- clean Pt(111) surface, one impact of a neutral 4 eV Xe atom, approach at 45° from perpendicular, extrapolated incoming path passing two first-layer Pt atoms at 1.59 and 1.69 Å, target temperature 0 K, depth increasing inward from the highest host atom: r2SCAN molecular dynamics (remark: one trajectory, not a mean) projectile kinetic energy at 1.3 fs 4.07 eV, projectile kinetic energy at 27.2 fs 4.10 eV, projectile kinetic energy at 53.6 fs 4.11 eV, projectile kinetic energy at 80.2 fs 3.97 eV, projectile kinetic energy at 107.7 fs 3.50 eV, projectile kinetic energy at 137.3 fs 2.35 eV
- clean W(100) surface, one impact of a neutral 8 eV He atom, target at 0 K, bombarded at normal incidence, line of incidence 1.86 and 1.91 Å from two W atoms in the top surface plane, depth zero at the highest host atom, negative on the vacuum side: r2SCAN molecular dynamics (remark: one trajectory, not a mean) projectile kinetic energy at 0.7 fs 7.94 eV, projectile kinetic energy at 4 fs 7.78 eV, projectile kinetic energy at 7.4 fs 7.40 eV, projectile kinetic energy at 10.9 fs 6.63 eV, projectile kinetic energy at 14.7 fs 5.10 eV, projectile kinetic energy at 19.3 fs 2.84 eV
- clean m-HfO$_{2}$(-111), one impact of a neutral 35 eV Ar atom, normal incidence, impact parameters 0.80 Å to O (1.2 Å deep) and 1.59 Å to Hf (1.2 Å deep), slab at 0 K, depth measured from the topmost host atom, positive inward: r2SCAN molecular dynamics (remark: one trajectory, not a mean) projectile kinetic energy at 40.1 fs 6.55 eV, projectile kinetic energy at 79.4 fs 2.72 eV, projectile kinetic energy at 119.8 fs 2.26 eV, projectile kinetic energy at 175.9 fs 2.54 eV, projectile kinetic energy at 211.9 fs 2.57 eV